First-principles data

1. Ti10SiSb5 (space group #97): PBEsol, Reuss's bound at 300 K B_R (300 K, PBEsol) 122.9 GPa
2. Ti6O11 (space group #12): PBEsol, Reuss's bound at 300 K B_R (300 K, PBEsol) 164.1 GPa